rock-salt CaO [Fm-3m], -3% biaxial strain in the (111) plane | PBEsol | lowest optical phonon at the zone centre (negative if imaginary): 302.4 cm⁻¹
ScCu4Sn [F-43m] | optB88-vdW | volume: 15 Å³/atom
MoWO5 [Amm2] | PBEsol | formation energy: -2.1 eV/atom
LaInSe2 [R3m] | PET-OMat-S (machine-learned potential) (remark: without LO-TO splitting) | highest zone-center phonon: 146 cm-1